At the one-shot HSE06 on r2SCAN+rVV10 orbitals and geometries level, a free-standing (011) film of 8 cation layers cut from monoclinic (P21/c) HfO2 (in-plane lattice relaxed, with areas as cut, bare) (remark: this method missed its lab check; the k-mesh can miss a band edge) shows a depth of the bulk valence band maximum below the average of the two surface vacuum levels of 7.18 eV.